DFT results

compound & space group & case & theory & remark & result \\
\hline
ordered Sn$_{0.125}$Si$_{0.375}$Ge$_{0.5}$ & P$\bar{4}$3m & $\mathrm{V_{Sn}}^{0}$ defect, supercell of 32 atoms & MS2 & - & calculated energy gap between occupied and unoccupied states 0.000 eV \\
ordered Si$_{1.5}$Ge$_{0.5}$C(110) & C222$_{1}$ & 9.1 Å thick layer & HSE06@PBE & - & calculated electronic band gap 0.95 eV \\
NbTa$_{3}$K$_{4}$S$_{12}$ & R3m & - & MS2 & - & hole effective mass (harmonic mean over directions) 0.689 m_0 \\
SnPd$_{2}$Li & Fm$\bar{3}$m & $\mathrm{Au_{Pd}}$ defect, 1/16 substitution & AM05 & - & density of states N(E) averaged over approximately E$_{F}$ ± 0.4 eV 0.392 states/eV per atom \\
ordered Zr$_{0.5}$Ti$_{0.5}$N(10$\bar{1}$0) & R$\bar{3}$m & 4.5 Å thick layer & PBEsol & - & ⟨d$_{NN}$⟩ 1.993 Å; distance between the top and bottom atomic planes of the slab 3.396 Å; minimum nearest-neighbour distance 1.893 Å \\
GeBi$_{2}$Te$_{4}$ & R3m & two-dimensional crystal, 1-layer & MACE-MPA-0 (machine-learned potential) & doubtful: it includes the strain energy of another functional's geometry & heat of formation -0.21 eV per atom \\
Hf3TiO8 & Immm & - & PBE & doubtful: it includes the strain energy of another functional's geometry & heat of formation -3.43 eV per atom \\
Hf$_{5}$ZrC$_{3}$N$_{3}$ & Cm & - & PBE & - & avg. distance from N to its 6 NNs 2.304 Å; avg. distance from C to its 6 NNs 2.299 Å \\